Q: What does PBE give for ordered Cd0.5Zn0.5O [P-4m2] (+1% biaxial strain in the (100) plane)?
A: The volume is 15 Å³ per atom.

Task: estimate the MACE-MPA-0+D3(BJ) (machine-learned potential) result for ordered GeS1.75Se0.25 [P3m1].
Answer: volume 20 Å³ per atom